DFT results

compound, system, theory, remark, In 1s XPS binding energy shift (initial-state approximation) referenced to the mean of all In sites in the defect-free film [eV], "In 1s binding energy shift in the initial-state approximation, relative to the same atom without the defect [eV]"
amorphous indium gallium zinc oxide with an atomic ratio of In:Ga:Zn = 4:1:1, "In atom (bonded to 6 O; 2.62 Å from the defect) at interstitial H (charge -1; as a hydroxyl; nearest metals Zn at 2.2 Å, In at 2.4 Å, In at 2.6 Å, Ga at 2.7 Å and Zn at 3.2 Å)", r²SCAN, "not checked against measurements; a learned potential made the glass; the structure isn't a minimum in HSE06; metals trap two of the electrons, and in HSE06 such forms are almost never as stable as charge +1; includes a lasting rearrangement of the glass; without the cell's charged background, about 0.2 eV higher per unit of positive charge; with the core hole its sign may differ", 0.08, 0.27
amorphous In₂O₃, "In atom (bonded to 6 O; 2.85 Å from the defect) at interstitial H (charge -1; as a hydroxyl; nearest metals In at 2.3 Å, In at 2.6 Å, In at 2.7 Å, In at 2.8 Å and In at 3.0 Å)", r²SCAN, "not checked against measurements; a learned potential made the glass; it may ionize in a larger cell; metals trap two of the electrons, and in HSE06 such forms are almost never as stable as charge +1; includes a lasting rearrangement of the glass; without the cell's charged background, about 0.2 eV higher per unit of positive charge; with the core hole its sign may differ", -0.05, 0.08
amorphous In-Zn-O with In:Zn = 1:3, "In atom (bonded to 6 O; 3.43 Å from the defect) at interstitial H (charge -1; as H on metal; nearest metals Zn at 1.8 Å, Zn at 1.9 Å, In at 2.1 Å, Zn at 2.9 Å and Zn at 3.0 Å)", r²SCAN, "not checked against measurements; a learned potential made the glass; usually not the lowest form at this charge; without the cell's charged background, about 0.2 eV higher per unit of positive charge; with the core hole its sign may differ", -0.21, -0.10
melt-quenched amorphous InGaZnO₄ (quench rate 270 K/ps), "In atom (with a share of the trapped electrons; neighbours O at 2.26, 2.41, 2.52 and 2.54 Å; nearest metal In at 3.18 Å; 2.66 Å from the defect) at interstitial H (charge -1; as a hydroxyl; nearest metals Zn at 2.6 Å, In at 2.7 Å, In at 2.7 Å, In at 2.7 Å and In at 2.9 Å)", r²SCAN, "not checked against measurements; a learned potential made the glass; it may ionize in a larger cell; metals trap two of the electrons, and in HSE06 such forms are almost never as stable as charge +1; without the cell's charged background, about 0.2 eV higher per unit of positive charge; with the core hole its sign may differ", -0.05, -0.07
amorphous indium gallium zinc oxide with an atomic ratio of In:Ga:Zn = 2:2:1, "In atom (neighbours O at 2.11, 2.12, 2.17, 2.34 and 2.39 Å; H at 1.89 Å; nearest metal Zn at 2.94 Å; 1.89 Å from the defect) at interstitial H (charge -1; as H on metal; nearest metals In at 1.9 Å, In at 2.0 Å, In at 2.2 Å, Zn at 2.9 Å and Ga at 3.2 Å)", r²SCAN, "not checked against measurements; a learned potential made the glass; usually not the lowest form at this charge; without the cell's charged background, about 0.2 eV higher per unit of positive charge; with the core hole its sign may differ", 0.08, -0.18
amorphous In-Ga-Zn oxide (In:Ga:Zn = 5:1:3), "In atom (bonded to 5 O; 3.36 Å from the defect) at interstitial H (charge +1; as a hydroxyl; nearest metals Zn at 2.2 Å, Ga at 2.5 Å, In at 2.7 Å, In at 2.7 Å and In at 2.7 Å)", r²SCAN, "not checked against measurements; a learned potential made the glass; the structure isn't a minimum in HSE06; without the cell's charged background, about 0.2 eV higher per unit of positive charge; with the core hole its sign may differ", 0.07, 0.20
amorphous In-Ga oxide (In:Ga = 1:2), "In atom (with a share of the trapped electrons; neighbours O at 2.21, 2.32 and 2.37 Å; H at 2.26 Å; nearest metal Ga at 3.14 Å; 2.02 Å from the defect) at an O vacancy holding one H (charge -1; as H on metal; the missing O was bonded to 1 In and 3 Ga; nearest metals In at 2.0 Å, Ga at 2.1 Å, Ga at 2.2 Å, Ga at 2.4 Å and Ga at 3.2 Å)", r²SCAN, "not checked against measurements; a learned potential made the glass; metals trap two of the electrons, and in HSE06 such forms are almost never as stable as charge +1; without the cell's charged background, about 0.2 eV higher per unit of positive charge; with the core hole its sign may differ", 0.16, -0.17
amorphous In-Zn-O with In:Zn = 1:2, "In atom (with a share of the trapped electrons; neighbours O at 2.07, 2.11, 2.26 and 2.33 Å; nearest metal In at 3.05 Å; 2.78 Å from the defect) at interstitial H (charge -1; as a hydroxyl; nearest metals Zn at 2.4 Å, Zn at 2.5 Å, In at 2.6 Å, In at 2.6 Å and In at 2.8 Å)", r²SCAN, "not checked against measurements; a learned potential made the glass; it may ionize in a larger cell; metals trap two of the electrons, and in HSE06 such forms are almost never as stable as charge +1; includes a lasting rearrangement of the glass; without the cell's charged background, about 0.2 eV higher per unit of positive charge; with the core hole its sign may differ", 0.07, 0.28
amorphous indium gallium zinc oxide with an atomic ratio of In:Ga:Zn = 3:1:2, "In atom (bonded to 6 O; 2.63 Å from the defect) at an O vacancy (charge +2; the missing O was bonded to 3 In and 1 Zn; nearest metals Zn at 1.9 Å, In at 2.3 Å, In at 2.4 Å, In at 2.6 Å and In at 3.4 Å)", r²SCAN, "not checked against measurements; a learned potential made the glass; includes a lasting rearrangement of the glass; without the cell's charged background, about 0.2 eV higher per unit of positive charge; with the core hole its sign may differ", -0.36, -0.38
amorphous indium gallium zinc oxide with an atomic ratio of In:Ga:Zn = 2:1:1, "In atom (bonded to 6 O; 3.44 Å from the defect) at interstitial H (charge -1; as a hydroxyl; nearest metals Zn at 2.3 Å, In at 2.6 Å, In at 2.7 Å, In at 3.0 Å and In at 3.0 Å)", r²SCAN, "not checked against measurements; a learned potential made the glass; it may ionize in a larger cell; metals trap two of the electrons, and in HSE06 such forms are almost never as stable as charge +1; without the cell's charged background, about 0.2 eV higher per unit of positive charge; with the core hole its sign may differ", -0.18, -0.14
amorphous In-Zn-O with In:Zn = 5:1, "In atom (bonded to 6 O; 3.58 Å from the defect) at an O vacancy (charge 0; the missing O was bonded to 3 In and 1 Zn; nearest metals In at 1.8 Å, Zn at 2.4 Å, In at 2.6 Å, In at 2.7 Å and In at 3.0 Å)", r²SCAN, not checked against measurements; a learned potential made the glass; it may ionize in a larger cell; with the core hole its sign may differ, 0.46, 0.17
amorphous indium gallium zinc oxide with an atomic ratio of In:Ga:Zn = 4:2:3, "In atom (bonded to 6 O; 3.64 Å from the defect) at interstitial H (charge -1; as H on metal; nearest metals In at 1.8 Å, In at 2.0 Å, Ga at 2.8 Å, Zn at 3.3 Å and Zn at 3.4 Å)", r²SCAN, "not checked against measurements; a learned potential made the glass; usually not the lowest form at this charge; includes a lasting rearrangement of the glass; without the cell's charged background, about 0.2 eV higher per unit of positive charge; with the core hole its sign may differ", 0.49, 0.19
amorphous indium gallium zinc oxide with an atomic ratio of In:Ga:Zn = 5:1:6, "In atom (bonded to 6 O; 2.61 Å from the defect) at interstitial H (charge -1; as a hydroxyl; nearest metals Zn at 2.4 Å, In at 2.6 Å, In at 2.8 Å, In at 2.9 Å and In at 3.1 Å)", r²SCAN, "not checked against measurements; a learned potential made the glass; metals trap two of the electrons, and in HSE06 such forms are almost never as stable as charge +1; includes a lasting rearrangement of the glass; without the cell's charged background, about 0.2 eV higher per unit of positive charge; with the core hole its sign may differ", -0.09, -0.04
amorphous indium gallium zinc oxide with an atomic ratio of In:Ga:Zn = 3:1:1, "In atom (bonded to 5 O and 1 H; to 6 O without the defect; 2.15 Å from the defect) at an O vacancy holding one H (charge -1; as H on metal; the missing O was bonded to 2 In and 1 Ga; nearest metals Ga at 1.9 Å, In at 2.2 Å, In at 2.5 Å, In at 3.5 Å and In at 3.7 Å)", r²SCAN, "not checked against measurements; a learned potential made the glass; it may ionize in a larger cell; metals trap two of the electrons, and in HSE06 such forms are almost never as stable as charge +1; without the cell's charged background, about 0.2 eV higher per unit of positive charge; with the core hole its sign may differ", -0.11, 0.44
amorphous In-Zn oxide (In:Zn = 2:1), "In atom (neighbours O at 2.01, 2.10, 2.11 and 2.15 Å; nearest metal In at 3.33 Å; 2.13 Å from the defect) at an O vacancy (charge +2; the missing O was bonded to 3 In; nearest metals In at 2.1 Å, In at 2.6 Å, In at 3.4 Å, In at 3.5 Å and In at 3.5 Å)", r²SCAN, "not checked against measurements; a learned potential made the glass; without the cell's charged background, about 0.2 eV higher per unit of positive charge; with the core hole its sign may differ", 0.53, 0.65
amorphous In-Ga-Zn oxide (In:Ga:Zn = 10:1:1), "In atom (bonded to 5 O; 3.14 Å from the defect) at an O vacancy holding one H (charge +1; as H on metal; the missing O was bonded to 2 In and 1 Ga; nearest metals Ga at 2.0 Å, In at 2.4 Å, In at 2.7 Å, In at 3.1 Å and In at 3.3 Å)", r²SCAN, "not checked against measurements; a learned potential made the glass; without the cell's charged background, about 0.2 eV higher per unit of positive charge; with the core hole its sign may differ", -0.09, 0.18
amorphous indium gallium zinc oxide with an atomic ratio of In:Ga:Zn = 1:3:6, "In atom (bonded to 5 O and 1 H; to 6 O without the defect; 2.05 Å from the defect) at an O vacancy holding one H (charge +1; as H on metal; the missing O was bonded to 2 In, 1 Ga and 1 Zn; nearest metals In at 1.8 Å, Zn at 2.2 Å, Ga at 2.2 Å, In at 2.5 Å and Zn at 3.4 Å)", r²SCAN, "not checked against measurements; a learned potential made the glass; includes a lasting rearrangement of the glass; without the cell's charged background, about 0.2 eV higher per unit of positive charge; with the core hole its sign may differ", -0.19, 0.13
amorphous In-Ga oxide (In:Ga = 1:1), "In atom (with a share of the trapped electrons; neighbours O at 2.20, 2.21, 2.24, 2.40 and 2.54 Å; nearest metal Ga at 2.70 Å; 1.65 Å from the defect) at an O vacancy (charge 0; the missing O was bonded to 1 In and 2 Ga; nearest metals Ga at 1.6 Å, In at 1.6 Å, Ga at 2.7 Å, Ga at 3.0 Å and In at 3.2 Å)", r²SCAN, not checked against measurements; a learned potential made the glass; with the core hole its sign may differ, 0.20, 0.29